Q: What does BEEF-vdW on rev-vdW-DF2 geometries give for an ordered monolayer of the alkene C13H24 (Si-H* + R-CH=CH2 → Si-CH2CH2R*, R = undec-10-enyl) on H–Si(111) (one H on each surface Si) (3.91 molecules/nm², 2 per cell) (remark: this kind of calculation missed its lab check; such changes were mostly too negative)?
A: The WF shift vs. uncoated substrate (flat-band vacuum-level step) is -0.50 eV.

Q: What does ωB97M-V//ωB97X-D3(BJ) give for gas-phase SiH₂Cl₂ activation by RhH(PF₃)₃ through oxidative addition to yield RhH₂(SiHCl₂)(PF₃)₃ (remark: this method missed its lab check on transition metals' reaction enthalpies)?
A: The Δ_rH(298 K) is -103.5 kJ/mol, the ΔG_r at 1 bar and 100 °C is -31.4 kJ/mol, the ΔG_r at 1 bar and 200 °C is -11.5 kJ/mol, the ΔG_r at 1 bar and 300 °C is 8.4 kJ/mol and the ΔG_r at 1 bar and 400 °C is 28.1 kJ/mol.